Formula, Case, Theory, Remark, Bader charge on the reacting O atom in the transition state [e], Bader charge on the reacting Ru atom in the transition state [e], Bader charge on the reacting C atom in the transition state [e]
non-crystalline SiO₂ with 4.1 surface OH groups per square nanometer, "reaction Ru(tmm)(CO)3 → Ru(tmm)(CO)2* + CO (Ru(tmm)(CO)3 = tricarbonyl(trimethylenemethane)ruthenium) at a full inhibitor layer of butyl(dimethylamino)dimethylsilane (bound by SiMe2(nBu)(NMe2) + H* → SiC6H15* + C2H7N; 2.1 per nm²), less one molecule per cell,, in-plane cell area 1.45 nm²", r²SCAN+rVV10, one patch of a glass that a learned potential made; the slab has a lower form, -1.47, 0.85, 1.09